First-principles data

DFT-r2SCAN predicts that HfCoGe2 (space group Pbam) has a total magnetic moment per atom of 0.00 Bohr magnetons per atom. r²SCAN+rVV10 gives BeSnSb2 (space group I-42d) a total magnetic moment per atom of 0.00 Bohr magnetons per atom. r²SCAN+rVV10 predicts that BiSb3Se6 (space group P21/m) has a total magnetic moment per atom of 0.00 Bohr magnetons per atom. r²SCAN+U predicts that Sr2CeTaO6 (space group C2/m) (remark: the magnetic order is undecided) has a total magnetic moment per atom of 0.10 Bohr magnetons per atom.